DFT results

HISS + transition-state theory with r2SCAN prefactors predicts that H at an interstitial site in amorphous In-Ga oxide (In:Ga = 3:1 at. ratio) (realization no. 3 of the 180-atom cell) (remark: a learned potential made the glass; the activation energy is too high, to judge by measurements) has an activation energy of the defect's diffusivity (charge +1, 100 to 400 °C) of 1.35 eV and a log10 of the diffusivity's Arrhenius prefactor in cm²/s (charge +1, 100 to 400 °C) of -0.9.

HISS + transition-state theory with r2SCAN prefactors predicts that interstitial H in amorphous In-Ga-Zn oxide (In:Ga:Zn = 1:1:4) (156-atom sample no. 6) (remark: a learned potential made the glass; the activation energy is too high, to judge by measurements) has an activation energy of the defect's diffusivity (charge +1, 100 to 400 °C) of 1.35 eV and a log10 of the diffusivity's Arrhenius prefactor in cm²/s (charge +1, 100 to 400 °C) of -0.9.